Simulation summary

Compound & System & Theory & Remark & Result \\
\hline
(CH3)3CNH2* → CH3C(CH2)(CH3)NH2* + H* on acac-precovered Ir(111) (3.1 acac/nm²) & 1.61 nm² cell, acac: acetylacetonate & r2SCAN+rVV10//rev-vdW-DF2 & the same calculation in rev-vdW-DF2 missed its lab check on clean surfaces' barriers; the layer has a lower arrangement that the search missed; the layer rearranges into a higher form than its reference, and a lower one may exist; the search may have missed a lower arrangement of the layer; any barrier to entering the layer is left out & saddle-point energy with respect to the gaseous reactant -0.14 eV \\
MoCl4* dissociation to MoCl3* + Cl* on B/Mo(321) with 16.2 B atoms/nm² & lateral cell area: 1.11 nm² & rev-vdW-DF2 & this method missed its lab check on clean surfaces' barriers; the search may have missed a lower arrangement of the layer & saddle-point energy with respect to the gaseous reactant -3.73 eV; transition-state destabilization relative to the clean surface, both energies referenced to the gas (positive = less stable) 2.17 eV \\